PET-OMat-S (machine-learned potential) gives CaMg2CdTe3Se (space group P1) a S-wave velocity of the polycrystalline material of 1.725 km/s and an elastic-constant Debye temperature TD of 185.0 K.

HSE12s predicts that HgZn3S2Se2 (space group Pmm2) has a S-wave velocity of the polycrystalline material of 2.201 km/s and an elastic-constant Debye temperature TD of 258.4 K.

HSE06 predicts that Y2CoPt (space group P4/mmm) has a S-wave velocity of the polycrystalline material of 2.304 km/s and an elastic-constant Debye temperature TD of 278.1 K.

PBEsol predicts that Ta2Cd (space group Fmmm) has a S-wave velocity of the polycrystalline material of 2.120 km/s and an elastic-constant Debye temperature TD of 268.3 K.

PBEsol predicts that Na2LaYSe4 (space group P2/m) has a S-wave velocity of the polycrystalline material of 2.253 km/s and an elastic-constant Debye temperature TD of 250.2 K.

PBEsol predicts that KTaO3 (space group R-3) has a S-wave velocity of the polycrystalline material of 2.439 km/s and an elastic-constant Debye temperature TD of 328.2 K. Experiment gives KTaO3 (cubic perovskite, Pm-3m) a Debye temperature of 594 K (from elastic constants, low-temperature limit).

MACE-MPA-0 (machine-learned potential) predicts that Zr4Si4Te2SeS (space group Aem2) (remark: doubtful: it relaxed to a cell whose proportions differ from the given one's by over 8%) has a S-wave velocity of the polycrystalline material of 2.878 km/s and an elastic-constant Debye temperature TD of 344.4 K.

PBEsol predicts that LaVO3 (space group Imma) has a S-wave velocity of the polycrystalline material of 2.529 km/s and an elastic-constant Debye temperature TD of 377.3 K. Measurements on LaVO3 (Pnma) find a Debye temperature of 235 K.

MACE-MPA-0 (machine-learned potential) predicts that Cd2GeSe4 (space group P1) has a S-wave velocity of the polycrystalline material of 1.447 km/s and an elastic-constant Debye temperature TD of 155.9 K.

PET-OMat-S (machine-learned potential) gives Ag2CdSnSe2Te2 (space group Aem2) a S-wave velocity of the polycrystalline material of 1.397 km/s and an elastic-constant Debye temperature TD of 147.5 K.

PBEsol gives NiGeO3 (space group R-3) (ordered, space group R-3, 62% unlike pairs) (remark: not the ground state) a S-wave velocity of the polycrystalline material of 3.466 km/s and an elastic-constant Debye temperature TD of 542.0 K.

HSE06 predicts that ScBiSe3 (space group P21/m) has a S-wave velocity of the polycrystalline material of 1.651 km/s and an elastic-constant Debye temperature TD of 178.7 K.

rev-vdW-DF2 gives CaS2 (space group Pa-3) a S-wave velocity of the polycrystalline material of 2.620 km/s and an elastic-constant Debye temperature TD of 303.8 K.

PBEsol predicts that CuNbO3 (space group C2/m) (remark: doubtful) has a S-wave velocity of the polycrystalline material of 2.120 km/s and an elastic-constant Debye temperature TD of 293.8 K.

LDA gives CdHgSSe (space group Ima2) a S-wave velocity of the polycrystalline material of 1.441 km/s and an elastic-constant Debye temperature TD of 163.0 K.

SevenNet-l3i5 (machine-learned potential) gives Sr3PbCu2O6 (space group P-1) (P-1 order with 44% unlike pairs) a S-wave velocity of the polycrystalline material of 2.633 km/s and an elastic-constant Debye temperature TD of 354.7 K.

r2SCAN predicts that NdYIn2Al4 (space group P4/mmm) has a S-wave velocity of the polycrystalline material of 3.197 km/s and an elastic-constant Debye temperature TD of 377.6 K.

r2SCAN predicts that CoFe (space group P-3m1) has a S-wave velocity of the polycrystalline material of 3.753 km/s and an elastic-constant Debye temperature TD of 551.7 K.

r2SCAN predicts that AlVO4 (space group Cmcm) has a S-wave velocity of the polycrystalline material of 4.541 km/s and an elastic-constant Debye temperature TD of 679.1 K.

PBEsol predicts that BeZn3S3Se (space group Cm) has a S-wave velocity of the polycrystalline material of 2.939 km/s and an elastic-constant Debye temperature TD of 368.3 K.

PET-MAD-S 1.6 (machine-learned potential) gives Mg4Pd3Cu (space group Cmcm) a S-wave velocity of the polycrystalline material of 2.108 km/s and an elastic-constant Debye temperature TD of 282.7 K.

PBEsol gives MgLi2SiS2Se2 (space group C2) a S-wave velocity of the polycrystalline material of 2.421 km/s and an elastic-constant Debye temperature TD of 291.3 K.

r2SCAN gives Li2S (space group P63/mmc) a S-wave velocity of the polycrystalline material of 3.934 km/s and an elastic-constant Debye temperature TD of 517.8 K.

MACE-MPA-0 (machine-learned potential) gives BaVMnP2 (space group F222) (remark: not the ground state) a S-wave velocity of the polycrystalline material of 2.704 km/s and an elastic-constant Debye temperature TD of 330.0 K.

PET-OMat-S (machine-learned potential) gives V6CrGe (space group P-3) a S-wave velocity of the polycrystalline material of 3.376 km/s and an elastic-constant Debye temperature TD of 475.4 K.

PET-MAD-S 1.6 (machine-learned potential) predicts that PdInF6 (space group P21/c) has a S-wave velocity of the polycrystalline material of 2.095 km/s and an elastic-constant Debye temperature TD of 289.4 K.

PBEsol predicts that Sb4N6S (space group Pnnm) has a S-wave velocity of the polycrystalline material of 1.867 km/s and an elastic-constant Debye temperature TD of 224.1 K.

r2SCAN gives In3Al2Sb4As (space group Imm2) a S-wave velocity of the polycrystalline material of 2.310 km/s and an elastic-constant Debye temperature TD of 242.8 K.

HSE06 predicts that CrB-type YGe (space group Cmcm) has a S-wave velocity of the polycrystalline material of 3.204 km/s and an elastic-constant Debye temperature TD of 372.6 K.

PBEsol gives Cd3AsCl3 (space group Pm) a S-wave velocity of the polycrystalline material of 1.283 km/s and an elastic-constant Debye temperature TD of 135.6 K.

r2SCAN predicts that Gd2Zn2In (space group P4/mbm) has a S-wave velocity of the polycrystalline material of 2.151 km/s and an elastic-constant Debye temperature TD of 250.2 K.

r2SCAN gives TlAgCdS2 (space group P2/c) a S-wave velocity of the polycrystalline material of 1.121 km/s and an elastic-constant Debye temperature TD of 126.7 K.